Bi4Te4SeS (P2/m)
functional: HSEsol
remark: doubtful: it includes the strain energy of another functional's geometry
mixing energy relative to Bi2Te2Se and Bi2Te2S in the R-3m structure: 2.543 meV/atom